Simulation summary

- half-reaction [Au(OH)4]⁻(aq) + 2 H⁺(aq) + 2 e⁻ → [Au(OH)2]⁻(aq) + 2 H2O: PBE0-D3(BJ)/SMD//B3LYP-D4 with no outer waters (remark: the same calculation in ωB97M-V/SMD missed its lab check; the method's mean absolute error on like measurements is 0.38 V) standard potential E° vs. SHE 1.18 V
- half-reaction [SbF2(OH)4]⁻(aq) + 2 H⁺(aq) + 2 e⁻ → [SbF2(OH)2]⁻(aq) + 2 H2O: DLPNO-CCSD(T)/CBS//B3LYP-D4 plus ωB97M-V/SMD solvation with no outer waters (remark: the same calculation in ωB97M-V/SMD missed its lab check; the method's mean absolute error on like measurements is 0.29 V) standard potential E° vs. SHE 0.46 V
- the aqueous half-reaction [RuF3(H2O)3] + e⁻ ⇌ [RuF3(H2O)3]⁻: ωB97M-V/SMD//B3LYP-D4 with 12 explicit outer waters (remark: the method's mean absolute error on like measurements is 0.19 V) standard potential E° vs. SHE -0.35 V
- aqueous half-reaction [MoO2F4]²⁻ + e⁻ ⇌ [MoO2F4]³⁻: r²SCAN-D4/SMD//B3LYP-D4 with no outer waters and a literature proton hydration energy (remark: the same calculation in ωB97M-V/SMD missed its lab check; the method's mean absolute error on like measurements is 0.26 V) standard potential E° vs. SHE -1.58 V
- aqueous half-reaction [WO(OH)3(H2O)2] + e⁻ ⇌ [W(OH)5(H2O)]⁻: ωB97M-V/SMD//B3LYP-D4 with no outer waters and a literature proton hydration energy (remark: this method missed its lab check; the method's mean absolute error on like measurements is 0.49 V) standard potential E° vs. SHE -1.32 V
- the aqueous half-reaction [RuO3(OH)(H2O)] + H⁺ + e⁻ ⇌ [RuO(OH)4]: ωB97M-V/C-PCM//B3LYP-D4 with no outer waters (remark: the same calculation in ωB97M-V/SMD missed its lab check) standard potential E° vs. SHE 2.04 V
- aqueous half-reaction [Ru(OH)3(H2O)3] + H⁺ + e⁻ ⇌ [Ru(OH)2(H2O)4]: LC-ωPBE-D3(BJ)/SMD//B3LYP-D4 with no outer waters (remark: the same calculation in ωB97M-V/SMD missed its lab check; the method's mean absolute error on like measurements is 0.44 V) standard potential E° vs. SHE -0.45 V
- the aqueous half-reaction [VO(OH)3] + H2O + H⁺ + e⁻ ⇌ [VO(OH)2(H2O)2]: ωB97M-V/SMD//B3LYP-D4 with no outer waters (remark: this method missed its lab check; the method's mean absolute error on like measurements is 0.49 V) standard potential E° vs. SHE 0.53 V
- aqueous half-reaction [MoO3(OH)]⁻ + 2 H2O + e⁻ ⇌ [MoO(OH)5]²⁻: ωB97M-V/C-PCM//B3LYP-D4 with no outer waters and a literature proton hydration energy (remark: the same calculation in ωB97M-V/SMD missed its lab check) standard potential E° vs. SHE -1.54 V
- aqueous half-reaction [MoO4]²⁻ + 2 H2O + H⁺ + e⁻ ⇌ [MoO(OH)5]²⁻: ωB97M-V/SMD//B3LYP-D4 with no outer waters (remark: this method missed its lab check; the method's mean absolute error on like measurements is 0.49 V) standard potential E° vs. SHE -0.81 V
- half-reaction [PtCl2(OH)3(H2O)]⁻(aq) + 2 H⁺(aq) + 2 e⁻ → [PtCl2(OH)(H2O)]⁻(aq) + 2 H2O: LC-ωPBE-D3(BJ)/SMD//B3LYP-D4 with no outer waters (remark: the same calculation in ωB97M-V/SMD missed its lab check; the method's mean absolute error on like measurements is 0.44 V) standard potential E° vs. SHE 1.17 V
- the aqueous half-reaction [Pd(OH)6]²⁻ + 2 H⁺ + 2 e⁻ ⇌ [Pd(OH)4]²⁻ + 2 H2O: LC-ωPBE-D3(BJ)/SMD//B3LYP-D4 with no outer waters (remark: the same calculation in ωB97M-V/SMD missed its lab check; the method's mean absolute error on like measurements is 0.44 V) standard potential E° vs. SHE 1.47 V
- aqueous half-reaction [CoF(H2O)5]²⁺ + e⁻ ⇌ [CoF(H2O)5]⁺: PBE0-D3(BJ)/SMD//B3LYP-D4 with 12 explicit outer waters (remark: the method's mean absolute error on like measurements is 0.19 V) standard potential E° vs. SHE 1.98 V
- aqueous half-reaction [MoO(OH)3(H2O)] + H2O + H⁺ + e⁻ ⇌ [Mo(OH)4(H2O)2]: PBE0-D3(BJ)/SMD//B3LYP-D4 with no outer waters (remark: the same calculation in ωB97M-V/SMD missed its lab check; the method's mean absolute error on like measurements is 0.38 V) standard potential E° vs. SHE -0.55 V
- aqueous half-reaction [CeF2(H2O)6]²⁺ + e⁻ ⇌ [CeF2(H2O)6]⁺: PBE0-D3(BJ)/SMD//B3LYP-D4 with no outer waters and a literature proton hydration energy (remark: the same calculation in ωB97M-V/SMD missed its lab check; the method's mean absolute error on like measurements is 0.38 V) standard potential E° vs. SHE 1.50 V
- 2-electron reduction of [AuCl2(H2O)2]⁺ to [AuCl2]⁻ and 2 H2O in aqueous solution: PBE0-D3(BJ)/SMD//B3LYP-D4 with 12 explicit outer waters (remark: the method's mean absolute error on like measurements is 0.19 V) standard potential E° vs. SHE 1.41 V